Computed values

According to rev-vdW-DF2, MoOI(ads) → MoO(ads) + I(ads) on tetragonal MoSi<sub>2</sub>(110) (Mo/Si termination) (remark: this method puts whole depositions too far uphill) has a reaction energy (each species adsorbed separately) of 1.16 eV.
According to r²SCAN+rVV10, the reaction [C2H5O]* + MoO2Cl2 → Cl* + [C2H5O]MoO2Cl at a full inhibitor layer of ethanol (bound by EtOH + OH* → C2H5O* + H2O; 4.7 per nm²), less one molecule per cell, on amorphous Ta2O5 with 4.7 OH per nm² (1.27 nm² cell) (remark: not checked against measurements; in the adsorbed product the ligand only bridges to the surface; one patch of a glass that a learned potential made; the slab has a lower form) has a reaction energy (from the separated reactants to the adsorbed products) of -0.81 eV.
According to r²SCAN+rVV10//rev-vdW-DF2, the reaction CHCHC(C)O* → CCHC(C)O* + H* on Ru(10-15) (remark: not checked against measurements) has a reaction energy (each species adsorbed separately) of -0.41 eV.
According to rev-vdW-DF2, the reaction Zr(CH3NCH2)(N(CH3)2)2(Cp)* → Zr(N(CH3)2)2(Cp)* + CH3NCH2* on Si-terminated ZrSi2(021) (axes c < a < b) (remark: this method puts whole depositions too far uphill) has a reaction energy (each species adsorbed separately) of -0.64 eV.
According to r²SCAN+rVV10//rev-vdW-DF2, CHNH* dissociation to CH* + NH* on Mo<sub>5</sub>Si<sub>3</sub>(110)-Si (remark: not checked against measurements) has a reaction energy (each species adsorbed separately) of -0.94 eV.
At the r²SCAN+rVV10//rev-vdW-DF2 level, the reaction SiHBr3* → SiBr3* + H* on Si-terminated Mo3Si(110) (remark: not checked against measurements) shows a reaction energy (each species adsorbed separately) of -1.09 eV.
According to r²SCAN+rVV10//rev-vdW-DF2, the reaction Rh(EtCp)* + O* → Rh(cyclo[C(CHCH3)CHCHCHCH])* + OH* on Rh(211) (remark: this method puts whole depositions too far uphill; the slab's lower magnetic state isn't used) has a reaction energy (each species adsorbed separately) of -0.58 eV.
At the optB88-vdW//r²SCAN+rVV10 level, the reaction OH* + ethanedithiol → C2H5S2* + H2O (ethanedithiol = 1,2-ethanedithiol) on OH-terminated amorphous HfO<sub>2</sub> (6.7 OH nm⁻²) (1.19 nm² cell) (remark: not checked against measurements; one patch of a glass that a learned potential made; the product isn't quite the equation's) shows a reaction energy (from the separated reactants to the adsorbed products) of -0.68 eV and a reaction energy (from the separated reactants to the separated products) of -0.25 eV.
According to rev-vdW-DF2, the reaction Ni(Me-amd)* + H* → Ni* + HMe-amd* on Ni-terminated δ-Ni2Si(100) (axes b < a < c) (HMe-amd: N,N'-dimethylacetamidine, Me-amd: N,N'-dimethylacetamidinate) (remark: this method puts whole depositions too far uphill) has a reaction energy (each species adsorbed separately) of 0.03 eV.
According to optB88-vdW//rev-vdW-DF2, the reaction MoOI2* → MoI2* + O* on Mo(110) (remark: this method puts whole depositions too far uphill; a bond is so stretched that an adsorbate may be little more than its pieces) has a reaction energy (each species adsorbed separately) of -0.53 eV.
According to r²SCAN+rVV10//rev-vdW-DF2, the reaction Al(CH3)Cl2* → Al(CH3)Cl* + Cl* on Al-terminated γ-TiAl(110) (remark: this method puts whole depositions too far uphill; the slab's lower magnetic state isn't used) has a reaction energy (each species adsorbed separately) of 0.23 eV.
At the r²SCAN+rVV10 level, the reaction O-H* + O-ZrCl3* → (O)2ZrCl2* + HCl (later ligand exchange; following O-H* + ZrCl4 → O-ZrCl3* + HCl; the grafted Zr is bonded to one O and two OH of the surface) on hydroxylated α-Al<sub>2</sub>O<sub>3</sub> substrate, (0001) face, bridging OH site density 15.3 nm⁻² (1.37 nm² cell) (remark: not checked against measurements; other bonds change too) shows a reaction energy (to the separated products) of 2.04 eV, a reaction energy (to the adsorbed products, before desorption) of 1.24 eV and a desorption energy of the gaseous product of 0.79 eV.